formula & system & functional & remark & lowest removal energy found among the sites, with any ligands supplied by the surface [eV] \\
\hline
Si(100) 2×1 with both atoms of every dimer bearing one Cl, and F in place of 5.1 Cl per nm² & removal of one surface atom as SiF2(g), 1.18 nm² cell & RPBE//r2SCAN+rVV10 & not checked against measurements; an upper bound & 3.75 \\
originally pristine α-quartz SiO2(0001) siloxane surface that has adsorbed 2.8 HCl per square nanometer & removal of one surface atom as H2O(g), 1.44 nm² cell & RPBE//r2SCAN+rVV10 & not checked against measurements; a rebuilt layer, which a real surface needn't reach; an upper bound & 0.55 \\
initially bare amorphous HfO2, after adsorbing 5.0 HF per nm² & removal of one surface atom as H2O(g), 1.20 nm² cell & rev-vdW-DF2//r2SCAN+rVV10 & not checked against measurements; a rebuilt layer, which a real surface needn't reach; an upper bound; one patch of a glass that a learned potential made & 1.46 \\
initially clean (0001) facet of α-phase Al2O3 with HBr adsorbed to a surface density of 10.2 × 10¹⁴ molecules/cm² & removal of one surface atom as AlBr3(g), 1.37 nm² cell & HSE06//r2SCAN+rVV10 & not checked against measurements; a rebuilt layer, which a real surface needn't reach; an upper bound & 0.03 \\